CF3/Ru(0001), clean surface, undissociated, 0.99 molecules/nm² by vdW-DF2 -> minimum C-Ru distance between adsorbate C and surface Ru 2.15 Å